DFT results

HSE gives Cl5GaNa4 (space group C2/m, monoclinic) an average of the 6 shortest interatomic distances from the Cl site of 2.877 Å.
r²SCAN predicts that Ca2ClN2 (space group C2/c, monoclinic) has an average of the 6 shortest interatomic distances from the Cl site of 3.006 Å.